a-Al₂O₃ surface at a coverage of 7.2 F nm⁻², etch step HCl(g) → Cl (on 1 Al) + H (on 1 O) (HCl splitting its H-Cl bond, starting over Al and O), in-plane cell area of 1.11 nm² by HSE06-D3(BJ)//r²SCAN+rVV10 (remark: one patch of a glass that a learned potential made; the surface is metastable, as it has a lower form) → calculated gap of the thin slab with its surface states (before the step) 5.53 eV, highest occupied level of the slab (before the step, relative to vacuum) -9.28 eV, lowest unoccupied level of the slab (before the step, relative to vacuum) -3.74 eV, calculated gap of the thin slab with its surface states (at the transition state) 5.57 eV
gaseous Bi(NH2), name: amidobismuth by r²SCAN-D4//ωB97X-D3(BJ) (remark: not checked against measurements) → vertical ionization energy 7.50 eV, adiabatic ionization energy 7.39 eV, vertical electron affinity 0.80 eV, adiabatic electron affinity 0.93 eV, anion vertical detachment energy 0.92 eV
Ru(0001)-(2×2) with 0.25 ML of O in hcp sites, surface Ru atom (bonded to H, O and 9 Ru, and to As of the adsorbate; 1.0 Å below the adsorbate-free surface's top heavy atom; one of 2 alike) beside reacted AsH3 (split into As (on Ru) and 3 × H (on Ru)), adsorption density 0.99 nm⁻² by r²SCAN on r²SCAN+rVV10 geometries (remark: other products may be lower) → Bader charge of Ru (ground state) 0.23 e, Bader charge of Ru (with the core hole, counting its charge) -0.09 e
the aqueous equilibrium [Sn(OH)4(H2O)2] + C2H8O7P2 ⇌ [Sn(C2H6O7P2)(OH)2(H2O)2] + 2 H2O, ligand, in any protonation state: 1-hydroxyethane-1,1-diphosphonate by r²SCAN-D4/SMD//B3LYP-D4 with no outer waters (remark: not checked against measurements, and ωB97M-V/SMD's mean absolute error on binding constants is 8.1 log units) → log10 of the equilibrium constant at 25 °C 15.0
Ni on a Si site at the Σ5 (210)[001] symmetric tilt grain boundary of CaF2-type NiSi₂, areal concentration: one antisite defect in every 1.30 nm² by r²SCAN (remark: not checked against measurements; the cut leaves faces that lie above the crystal's plain ones) → Rice-Wang change in the work of separation per antisite atom (negative if embrittling) (antisite atom at its most stable site on either fracture surface) 0.99 eV, change in the work of separation per area (antisite atom at its most stable site on either fracture surface) 0.12 J/m², free-surface segregation energy from a substitutional site in bulk NiSi2 (negative if bound) (antisite atom at its most stable site on either fracture surface) 0.78 eV
N(CH₃)₃ loss from AlH₃(N(CH₃)₃)* to give AlH₃* + N(CH₃)₃* on tungsten (110) by RPBE//rev-vdW-DF2 (remark: this method puts whole depositions too far uphill) → reaction energy (each species adsorbed separately) 0.79 eV
clean m-HfO₂(1̄11), ligand transfer O* + SO2Cl2 → O-SO2Cl* + Cl*, which hands Cl to a top Hf atom (originally bonded to 6 O), cell area 1.31 nm² by r²SCAN+rVV10 (remark: not checked against measurements; the ligand ends on another atom) → reaction energy (from the separated reactants to the product) -2.61 eV, reaction energy (from the separated reactants to the product, at the best site found) -3.42 eV
polar orthorhombic (Pca21) ZrO2 with Lu on 18.8% of the cation sites and compensating vacancies on 4.69% of the O sites, stress-free, one quasi-random Zr26Lu6O61 cell, single domain, axis 1 the long one and 3 along the polarization as counted from fluorite by r²SCAN+rVV10 (remark: not checked against measurements; the polar phase is strongly distorted) → elastic constant C44 64 GPa, elastic constant C55 64 GPa, elastic constant C66 74 GPa